Computed values

r²SCAN+rVV10 predicts that Ba4Zr3O10 in the Ruddlesden-Popper structure ((001) film at -2% biaxial strain, space group Cmce) (remark: not checked against measurements; the Ruddlesden-Popper cell can't hold tilts that may lower it) has a mean bond distance around Ba of 2.876 Å, a shortest nearest-neighbour bond length at Ba sites of 2.666 Å, an effective coordination number (ECN) of barium of 9.9, a Δr_max(Ba) from the ideal site of 0.08 Å, a mean bond distance around Zr of 2.083 Å and a shortest nearest-neighbour bond length at Zr sites of 2.062 Å.